Ge substituting for In in GdInO3 (P63cm) (1 in 6) was studied in hybrid DFT (HSE06), where its computed widest gap near the Fermi level equals 3.037 eV and its computed gap between filled and empty levels equals 0.000 eV. Hf substituting for Y in Y2ScAlN4 (C2/m) (1 in 8) was studied in hybrid DFT (HSE06), where its substitution energy equals -0.6 eV. A neutral S vacancy (next to 2 Co) in CsYbCoS3 (Cmcm) (36-atom cell) was studied in hybrid DFT (HSE06) (remark: 4f moments left out), where its net spin moment of the cell equals 12 μB and its largest spin moment on one atom equals 2.334 μB. Within hybrid DFT (HSE06), AgIrAu10 (P-1) is found to have a computed band gap of 0.0 eV. Within r2SCAN+SOC, In substituting for Ga (next to 2 Co and 3 Ga) in LaCoGa6 (P4/mmm) (1 in 24) is found to have a density of states within about 0.4 eV of the Fermi level of 0.396 states/eV per atom. Within DFT (PBEsol), Re substituting for In in InBi (P4/nmm) (12.5% Re-doped) is found to have a mean distance from the doped site to its 12 nearest neighbours of 3.289 Å and a change in volume per atom of -4.540 %. CaCoPdGe2 (100) (I-4m2) (4.1 Å thick layer) was studied in DFT (PBEsol), where its mean distance to the nearest neighbour equals 2.455 Å, its distance between the film's outermost nuclei equals 2.863 Å and its shortest distance between two atoms equals 2.326 Å. Within DFT (r2SCAN), the (101) surface of IrPtSn4 (P4/mmm) (7.4 Å film) is found to have a mean distance to the nearest neighbour of 2.734 Å, a distance between the film's outermost nuclei of 5.502 Å and a shortest distance between two atoms of 2.702 Å. Within DFT (r2SCAN), SnGe9Si6 (R3m) is found to have a lattice constant a of 3.985 Å and a lattice constant c of 78.21 Å. Within DFT (PBEsol), La3SnSb2 (100) (Immm) (9.0 Å thick layer) is found to have a work function of 3.6 eV. The neutral Na vacancy in Na2ZrF6 (P-31m) (27-atom supercell) was studied in DFT (r2SCAN), where its mean outward shift of the defect site's first shell of neighbours equals 0.131 Å and its largest shift of a host atom equals 0.372 Å. Within DFT (r2SCAN), PtAg (010) (Pmmn) (11.8 Å thick layer) is found to have a computed band gap of 0.0 eV. The neutral P vacancy (next to 1 Ga and 3 In) in In5GaP6 (C222) (24-atom supercell) was studied in DD-r2SCANH, where its computed widest gap near the Fermi level equals 0.642 eV and its computed gap between filled and empty levels equals 0.000 eV. CdGePAs (010) (Cc) (8.2 Å thick layer) was studied in N12, where its electron affinity equals 4.1 eV. CaPd2PAs (I4mm) was studied in DFT (r2SCAN), where its lattice constant a equals 4.215 Å and its lattice constant c equals 10.00 Å. W6Mo (Fmmm) was studied in DFT (r2SCAN), where its energy of formation equals 0.0 eV/atom. Within DFT (r2SCAN), the (110) surface of Pt5Ge (C2/m) (8.9 Å film) is found to have a mean distance to the nearest neighbour of 2.532 Å, a distance between the film's outermost nuclei of 7.159 Å and a shortest distance between two atoms of 2.492 Å. Nb substituting for Ti (next to 12 Ti) in Ti4Zn (I4/mmm) (1 of 20 replaced) was studied in OFR2 (remark: doubtful: it includes the strain energy of another functional's geometry), where its substitution energy equals 0.1 eV. Within DFT (r2SCAN), Pd4Zn2SnGe (P4/mmm) is found to have a density of states within about 0.4 eV of the Fermi level of 0.362 states/eV per atom. Within DFT (r2SCAN), the neutral N vacancy (next to 5 Ti and 1 Zr) in ZrTi3N2 (Amm2) (24-atom host supercell, chemical potentials taken from the elemental phases) is found to have a defect formation energy of 4.4 eV. Fe2O3 (0001) (R-3c) (6.6 Å thick layer) was studied in DFT (r2SCAN), where its net moment equals 1.3 μB/atom. Within BLYP, Rb2CoF4 (001) (I4/mmm) (20.5 Å thick layer) is found to have a density of states within about 0.2 eV of the Fermi level of 0.798 states/eV per atom, a spin polarisation near the Fermi level of -100 % and a largest spin moment on one atom of 2.640 μB. Within HSE12, Mg2Zn2S3Te (010) (Cm) (8.0 Å thick layer) is found to have a computed smallest direct gap of 3.855 eV. TiPt2Al4 (R-3m) was studied in MVS, where its computed band gap equals 0.0 eV.